First-principles data

| compound | space group | case | experimental value | method | result |
|---|---|---|---|---|---|
| TiO2 | P321 | - | TiO2 (anatase, I41/amd): smallest direct gap 3.5 eV; TiO2 (rutile, P42/mnm): density 4.3 g/cm³ | HSE06 hybrid DFT | theoretical minimum direct energy gap 4.12 eV; theoretical density 4.36 g/cm³; E_compound − E_competing phases 61 meV atom⁻¹ |
| La3Ge4Si2N11 | P4bm | (1 1 1) facet | - | r2SCAN meta-GGA | E_surf 1.57 J/m^2 |
| CaCuAg5 | I-4m2 | - | - | DFT (PBEsol) | total magnetic moment per atom 0.00 μB/atom |
| Ta2CN | R3m | - | - | r2SCAN meta-GGA | theoretical density 14.63 g/cm³; E_compound − E_competing phases 128 meV atom⁻¹; E_coh 7.94 eV atom⁻¹; density of states at the Fermi level 0.40 per eV per atom |
| HgGaAlGeAs4 | P222 | (0 2 1) facet | - | r2SCAN meta-GGA | E_surf 0.65 J/m^2 |
| MgZr2N3 | Immm | - | - | r2SCAN meta-GGA | formation enthalpy -1.73 eV atom⁻¹ |
| Ca2Sc4O7 | P-1 | - | - | r2SCAN meta-GGA | formation enthalpy -3.37 eV atom⁻¹ |
| TiSnSi2Se6 | P-31c | - | - | r²SCAN+rVV10 | theoretical density 4.67 g/cm³; E_compound − E_competing phases 35 meV atom⁻¹; E_coh 4.09 eV atom⁻¹ |
| NiB12 | R-3m | - | NiB12 (phase not stated): density 3.107 g/cm³ (X-ray) | r2SCAN meta-GGA | theoretical density 3.37 g/cm³; E_compound − E_competing phases 141 meV atom⁻¹; E_coh 5.97 eV atom⁻¹ |
| Hf2Nb5Tc | Pmm2 | - | - | r2SCAN meta-GGA | formation enthalpy -0.11 eV atom⁻¹ |
| LiW3O8 | P-1 | - | - | r2SCAN meta-GGA | total magnetic moment per atom 0.00 μB/atom |
| AgMoOF5 | P-1 | - | - | rev-vdW-DF2 | volume per atom 15.5 Å^3/atom |
| Ni2PtGeO6 | R3 | - | - | r²SCAN+U | elastic shear modulus 104 GPa; Young's modulus of elasticity 271 GPa |
| Rh3Sn2Ge | P-62m | spin-orbit: if heavy | - | the bands' velocities (r²SCAN, with PBEsol's spin-orbit correction) | r2SCAN plasma frequency 5.43 eV |
| KCoO2 | R-3m | NM calculation | KCoO2 (tetragonal, P4/nmm): density 3.65 g/cm³ (powder, directly measured, not X-ray density) | r²SCAN+U | theoretical density 4.90 g/cm³ |
| BaTaTe3 | Pnma | - | - | a learned potential, on a structure that the potential relaxed and DFT didn't | mean atomic volume of the structure optimised with a machine-learned potential and not with DFT 29.94 Å^3/atom; formation energy from a machine-learning potential on its own relaxed structure without DFT relaxation -0.997 eV atom⁻¹; machine-learned force field energy above the hull of competing phases (MLFF-optimised geometry, not optimised by DFT) 127 meV atom⁻¹ |
| SnGe4Si2 | P-1 | temperature: 300 | - | HSE06 hybrid DFT | κL,c (300 K, BTE, HSE06) 26.63 W m-1 K-1 |
| CeHf7O16 | P-1 | - | - | HSE06, with r²SCAN's spin-orbit correction | theoretical band gap energy Eg of the photodiode material 3.75 eV |
| Fe3Rh2Ir3 | P4/mmm | - | - | r2SCAN meta-GGA | theoretical density 14.70 g/cm³; E_compound − E_competing phases 66 meV atom⁻¹; E_coh 5.89 eV atom⁻¹; density of states at the Fermi level 0.60 per eV per atom |
| PbGe2Te3 | P3m1 | temperature: 900, bands: hse06, carriers: electrons, doping: 19 | - | phonons at Γ and the response to a field (r²SCAN+rVV10) | static dielectric constant used in AMSET 174.5; effective polar phonon frequency in energy units 17 meV |
| Zr3Zn4Al5 | Pmmm | - | - | r2SCAN meta-GGA | elastic shear modulus 84 GPa; Young's modulus of elasticity 200 GPa |
| BaGeO2 | Cmcm | gap: HSE06, wavelength: 589, thickness: 500 | - | an independent-particle absorption spectrum (r²SCAN, shifted to HSE06's gap) | theoretical blueshift of the optical absorption onset from the electronic band gap 0.03 eV; Δn(589 nm) 0.171 |
| Cr2GaB | P63/mmc | - | - | DFT (PBEsol) | K0 193 GPa |
| AlGeO3 | C2/m | - | - | HSE06 hybrid DFT | total magnetic moment per atom 0.00 μB/atom |
| Pd5Au7 | C2/m | - | - | r2SCAN meta-GGA | theoretical density 16.14 g/cm³; E_coh 3.82 eV atom⁻¹; density of states at the Fermi level 0.257 per eV per atom |
| ZnAl2GeN4 | Pmn21 | temperature: 300, grain: 20 | - | r2SCAN meta-GGA | r2SCAN-BTE phonon thermal conductivity at 300 K, maximised over all directions 75.04 W m-1 K-1; average lattice thermal conductivity κL at 300 K without isotope scattering (Boltzmann transport equation, r2SCAN) 75.36 W m-1 K-1; four-phonon contribution to the total scattering rate of heat-carrying phonons at 300 K (BTE, r2SCAN) 2.8 %; phonon mean-free-path at a normalised accumulated thermal conductivity of 0.5 at 300 K (Peierls–Boltzmann equation, r²SCAN) 587.1 nm; κ_lat along the a axis at 300 K from the phonon Boltzmann equation in r2SCAN 74.57 W m-1 K-1; lattice thermal cond. κ_latt ∥ b (T = 300 K, r2SCAN, Boltzmann eq.) 62.03 W m-1 K-1 |
| Y3P2Te | P-3m1 | spin-orbit: if heavy | - | the Boltzmann equation for a metal (on r²SCAN's electron-phonon coupling, with PBEsol's spin-orbit correction) | ρph(300 K) 18.79 μΩ-cm; minimum over directions of the phonon-limited resistivity ρ at 300 K (r2SCAN, with SOC correction if any) 13.94 μΩ-cm; r2SCAN electrical resistivity anisotropy ratio (max/min, including any SOC correction) 4.44; electron MFP at 300 K (r²SCAN, incl. SOC correction if any) 16.3 nm; τ_Drude (300 K, r2SCAN, SOC-corrected where applicable) 22.7 fs; electrical resistivity of a square nanowire 8 nm wide at 300 K (r2SCAN, with any SOC correction) 37.3 μΩ-cm |
| NaSbO3 | Cmcm | - | - | r2SCAN meta-GGA | formation enthalpy -1.74 eV atom⁻¹ |
| Si2ON2 | Imm2 | (1 0 0) facet | - | r2SCAN meta-GGA | IP 6.74 eV |
| Y4ZrIr2 | C2/c | - | - | r2SCAN meta-GGA | theoretical density 7.76 g/cm³; E_compound − E_competing phases 14 meV atom⁻¹; E_coh 5.89 eV atom⁻¹; density of states at the Fermi level 1.04 per eV per atom |
| Zn7CoTe8 | Pmm2 | - | - | r²SCAN+rVV10 | K0 52 GPa |
| ordered Hf0.5Ti0.5O2 | P21/c | (1 1 -1) facet | - | r2SCAN meta-GGA | E_surf 1.05 J/m^2 |